R-3m Sr3V2O8(0001) on Fd-3m Ge(100); r²SCAN+rVV10 with HSE06 band edges; valence offset (film less substrate): -4.03 eV; conduction offset (film less substrate): 0.531 eV